Simulation summary

1. amorphous SiO₂ slab carrying 4.1 F atoms per nm² of surface, etch step (*O)SiF3 + HCl(g) → *OH + SiClF3(g) (HCl breaking the last Si-O back bond; once the site has reacted with 2 HF), at the Si that starts bonded to F at 1.56, F at 1.57, F at 1.57 and O at 1.60 Å, whose 1.60 Å bond breaks, 1.45 nm² cell: r²SCAN+rVV10 (remark: one patch of a glass that a learned potential made; one site of one small amorphous model; the surface is metastable, as it has a lower form) Si-Cl distance at the transition state (a bond that the reaction forms) 2.39 Å, O-H distance at the transition state (a bond that the reaction forms) 1.25 Å, Cl-H distance at the transition state (a bond that the reaction breaks) 1.52 Å, Si-O distance at the transition state (a bond that the reaction breaks) 1.74 Å, lower bound on the transition state's imaginary frequency 788 cm-1
2. H-covered Si(110) with one adatom bound to each topmost Si, etch step (*Si)(*SiH)2Si(CH3) + HCl(g) → (*Si)(*SiH)SiCl(CH3) + *SiH2 (HCl breaking the Si-Si chain bond), 1.25 nm² cell: r²SCAN+rVV10 Si-Cl distance at the transition state (a bond that the reaction forms) 2.80 Å, Si-H distance at the transition state (a bond that the reaction forms) 1.61 Å, Cl-H distance at the transition state (a bond that the reaction breaks) 2.11 Å, Si-Si distance at the transition state (a bond that the reaction breaks) 2.88 Å, lower bound on the transition state's imaginary frequency 272 cm-1